Calculations on ordered WVGe1.5Si2.5 (Pm) with PBE yield a theoretical Eg of 0.00 eV.
With HSE06@PBE, we obtain for spinel MgIn2O4 (Fd-3m) a theoretical Eg of 3.25 eV.
With PBEsol, we obtain for Na2Li3F5 (I4/mmm) (+3% biaxial strain in the (001) plane) a theoretical Eg of 6.54 eV.
Calculations on Sr2RuSnO6 (P4/mmm) with r2SCAN+rVV10 yield a theoretical Eg of 0.00 eV.